Calculated properties

Mn diffusion along the Σ9 (114)[1-10] symmetric tilt grain boundary in fcc Cu by RPBE (remark: the same calculation in r2SCAN missed its lab check; may depend on the cell's width) -> Mn interstitial(cy) migration barrier along [1-10] 0.40 eV, Mn interstitial(cy) migration barrier along [22-1] 0.81 eV
Mn diffusion along the Σ7 (21-30)[0001] symmetric tilt grain boundary in hcp Ru by GGA-PBEsol (remark: the same calculation in r2SCAN missed its lab check; may depend on the cell's width) -> Mn interstitial(cy) migration barrier along [4-510] 3.69 eV